{"formula": "Ag2CdSiSe3S", "sg": "Cm", "case": "(001) surface", "xc": "DD-RSH-CAM, as a correction to r2SCAN+rVV10", "ionisation energy (DD-RSH-CAM) [eV]": 5.60, "EA (DD-RSH-CAM) [eV]": 3.61}
{"formula": "Rb2AgVSe4", "sg": "Fddd, #70", "xc": "HSE", "calculated band-gap energy [eV]": 2.0}
{"formula": "TiCoPt2", "sg": "P4/mmm, #123", "xc": "r²SCAN", "surface energy of the most stable facet and termination [J/m2]": 1.89, "work function of the most stable termination of the lowest-energy surface [eV]": 5.13}
{"formula": "Y5ZrN6", "sg": "C2/m, #12", "case": "point defect He_{i}", "xc": "r²SCAN", "binding energy E_b of one inserted He atom [eV]": -2.48, "lattice volume expansion due to a single helium interstitial [Å^3]": 4.5, "He-induced change in net cell magnetic moment (one atom added) [Bohr magnetons]": 0.00}
{"formula": "MoSi2-type FeAl2", "sg": "I4/mmm, #139", "case": "elements: metals", "xc": "r²SCAN", "minimum anti-site pair energy [eV]": 1.99}
{"formula": "CIPS (CuInP2S6)", "sg": "Cc, #9", "case": "(023) surface plane", "xc": "r²SCAN", "remark": "may be polar", "E_surf [J/m2]": 0.3}
{"formula": "γ-Zn3(PO4)2", "sg": "P21/c", "measured": "Zn3(PO4)2 (phase not stated): formation enthalpy -2899.5 kJ/mol (298 K)", "xc": "r²SCAN", "heat of formation [eV per atom]": -2.1}
{"formula": "AgCuZnGeTe4(102)", "sg": "I-4, #82", "xc": "r2SCAN+rVV10", "E_surf [J/m2]": 0.5}
{"formula": "Zr8O3N2(310)", "sg": "C2/m, #12", "xc": "r²SCAN", "E_surf [J/m2]": 1.9}
{"formula": "Zr4AlN2", "sg": "P63/mmc", "xc": "revTPSS", "remark": "the magnetic order is undecided", "magnetic moment per atom [μ_B/atom]": 0.1}
{"formula": "HfTaSe", "sg": "P4/nmm", "case": "(001) surface", "xc": "optB86b-vdW", "WF [eV]": 4.1}
{"formula": "Ba2Mg3F10", "sg": "C2/m", "xc": "r²SCAN", "calculated band-gap energy [eV]": 8.2}